Calculated properties

crystal  system  theory  remark  stable charge state q for any EF in the a-InGaZn4O7 gap [e]
oxygen vacancy (V_O) close to the interface between amorphous HfO2 and amorphous InGaZn4O7  z = 0.2 Å into a-HfO2 (z = 0 at interface 1), bonding neighbors: 2 Hf, 1 Zn  r²SCAN  one site in one model; shallow levels aren't counted; the defect moves or rebonds away from this site; a lower structure may be missing  2
an O vacancy with added H near the interface of amorphous Al2O3 on amorphous InGaZn4O7  0.7 Å into the amorphous Al2O3 from interface 1  HISS  one site in one model; shallow levels aren't counted; the passivant doesn't stay bonded at the defect; includes a wider rearrangement of the stack; its depth differs with its charge  3